First-principles data

## alpha-gallium germanium telluride
HSE06 results
calculated minimum direct band gap: 0.91 eV